Calculated properties

formula; symmetry; theory; result
WHf16Mg15N32; Pmm2, no. 25; DFT-r2SCAN; "density 9.02 g/cm³; energy above competing phases 23 meV/atom; cohesive energy 6.15 eV/atom"
CuPt; P6_3/mmc, no. 194; revTPSS; volume 13 Å³ per atom